First-principles data

We ran r²SCAN on Co2LaGeN(110) (Cmcm, no. 63) and found that its work function is 2.51 eV. We ran r²SCAN on Mn3P(110) (I-4, no. 82) and found that its work function is 3.85 eV. When the (021) surface of Mn5Ir (Cmmm) is calculated with r²SCAN, the work function is 3.80 eV. When Fe2AcH6(10-10) (P6/mmm, no. 191) is calculated with r²SCAN, the work function is 3.34 eV. We ran r²SCAN on the (201) surface of BaSrCu2O4 (P4/mmm) and found that its work function is 3.65 eV. When Ni3Si(20-21) (P6_3/mmc, no. 194) (no spin) is calculated with r²SCAN, the work function is 4.94 eV. We ran r²SCAN on IrZr(131) (Cmcm, no. 63) and found that its work function is 4.08 eV. When NbSe4(100) (P4/mcc, no. 124) is calculated with r²SCAN, the work function is 5.43 eV. When the (40-1) surface of Mn3Pd7 (C2/m) is calculated with r²SCAN, the work function is 4.41 eV. When SnCoRh2(111) (I4/mmm, no. 139) is calculated with r²SCAN, the work function is 4.31 eV. When Al2PtLi(221) (Fm-3m, no. 225) is calculated with r²SCAN, the work function is 3.78 eV. We ran r²SCAN on InCo2Zr2(210) (P4/mbm, no. 127) and found that its work function is 3.62 eV.